Simulation summary

| crystal | symmetry | system | functional | result |
|---|---|---|---|---|
| ScPd₆Sb | P4/mmm | +1.2% equibiaxial strain in (100) | r2SCAN | average DOS within approximately ±0.2 eV of the Fermi level 0.343 states/eV per atom; elastic strain energy 3.832 meV atom⁻¹; half-trace of the in-plane stress tensor (compression negative) 3.200 GPa |
| MgLaNi₂Sn₂ | P-3m1 | - | PBEsol | formation energy from the elements -0.5 eV atom⁻¹ |